Calculated properties

When the reaction Ge2H6(g) → GeH3* + GeH3* (dissociative adsorption; the two halves go to facing atoms of two dimer rows) at whichever two nearby dimer atoms give the lowest path (bare Si and bare Si) on clean silicon (001) surface with a 2×1 reconstruction (2.36 nm² surface cell) is calculated with r²SCAN+rVV10 (remark: not checked against measurements), the adsorption energy before reaction, E(adsorbed) − E(separated) is -0.71 eV and the reaction energy at the most stable site found, from separated reactants to product is -2.57 eV. We ran r²SCAN+rVV10 on the reaction O-HfI3* + NH3 → O-HfI2(NH2)* + HI (co-reactant's ligand exchange; following O-H* + HfI4 → O-HfI3* + HI; the grafted Hf is bonded to one O and one OH of the surface) on α-cristobalite SiO2(101) with 4.9 single silanols per nm² (1.63 nm² cell) (remark: not checked against measurements) and found that its adsorption energy before reaction, E(adsorbed) − E(separated) is -1.22 eV, its reaction energy after desorption of the gaseous product, relative to the separated reactants is 0.86 eV, its reaction energy at the most stable site found, from separated reactants to separated products is 0.65 eV, its product-complex energy relative to the separated reactants (products adsorbed, not yet desorbed) is 0.29 eV and its desorption energy E_des (gaseous product) is 0.57 eV. We ran rev-vdW-DF2//r²SCAN+rVV10 on the ligand transfer O* + SiF4 → O-SiF3* + F*, which hands F to a top In atom (originally bonded to 5 O) on clean In2O3(111) slab with the bixbyite structure (1.78 nm² surface cell) (remark: not checked against measurements) and found that its E_ads of the reactant prior to reaction (more negative = stronger binding) is -0.86 eV. When the reaction SiH2Cl2(g) → SiHCl2* + H* (dissociative adsorption) at the two atoms of one dimer (bare Ge and bare Ge) on Si (001) (clean, 2x1, top 3 layers Ge) (2.36 nm² surface cell) is calculated with rev-vdW-DF2//r²SCAN+rVV10 (remark: not checked against measurements), the adsorption energy before reaction, E(adsorbed) − E(separated) is -0.37 eV and the overall reaction energy, from the separated reactants to the product is -1.31 eV. When the reaction In(CH3)3(g) → In(CH3)2* + CH3* (dissociative adsorption) at two atoms of one trimer (bare As and bare As) on GaAs (111)B (clean, 2x2 reconstruction) (1.66 nm² surface cell) is calculated with r²SCAN+rVV10 (remark: not checked against measurements), the adsorption energy before reaction, E(adsorbed) − E(separated) is -0.59 eV and the reaction energy at the most stable site found, from separated reactants to product is -1.20 eV. When the reaction N-H* + SiMe3Cl → N-SiMe2Cl* + CH4 (first ligand exchange) on β-Si3N4(0001) with 6.0 NH2 and 6.0 NH per nm² (1.50 nm² cell) is calculated with HSE06-D3(BJ)//r²SCAN+rVV10 (remark: not checked against measurements), the adsorption energy before reaction, E(adsorbed) − E(separated) is -0.51 eV, the reaction energy after desorption of the gaseous product, relative to the separated reactants is -1.19 eV, the product-complex energy relative to the separated reactants (products adsorbed, not yet desorbed) is -1.36 eV and the desorption energy E_des (gaseous product) is 0.17 eV. We ran rev-vdW-DF2//r²SCAN+rVV10 on the etch step CH3F(g) → CH3 (on 1 O) + F (on 1 Hf) (CH3F breaking its C-F bond) on bare amorphous HfO2 (1.19 nm² cell) (remark: not checked against measurements; one patch of a glass that a learned potential made) and found that its E_ads of the reactant prior to reaction (more negative = stronger binding) is -0.89 eV and its reaction energy ΔEr from the isolated reactants to the product is -1.73 eV. When the reaction H2S(g) → SH* + H* (dissociative adsorption) at the two atoms of one dimer (bare Ge and bare Ge) on Ge(001)-(2×1) with all other surface sites capped by H (2.56 nm² surface cell) is calculated with HSE06-D3(BJ)//r²SCAN+rVV10 (remark: not checked against measurements), the adsorption energy before reaction, E(adsorbed) − E(separated) is -0.72 eV and the overall reaction energy, from the separated reactants to the product is -1.90 eV. We ran rev-vdW-DF2//r²SCAN+rVV10 on the reaction O-H* + MoCl5 → O-MoCl4* + HCl (first ligand exchange) on hydroxyl-covered α-Al2O3(0001) surface bearing 15.3 bridging OH groups nm⁻² (1.37 nm² surface cell) (remark: not checked against measurements) and found that its adsorption energy before reaction, E(adsorbed) − E(separated) is -1.18 eV, its reaction energy after desorption of the gaseous product, relative to the separated reactants is -1.09 eV, its reaction energy at the most stable site found, from separated reactants to separated products is -1.14 eV, its product-complex energy relative to the separated reactants (products adsorbed, not yet desorbed) is -1.52 eV and its desorption energy E_des (gaseous product) is 0.43 eV.